Computed values

Crystal  Space group  Case  Theory  Average Cl–Si bond length over 2 bonds to the defect Cl [angstrom]  net integrated spin magnetization [μ_B]
4H-SiC  P63mc  Cl on C's site, 4H polytype, charge -1, Cs symmetry  r²SCAN  2.201  0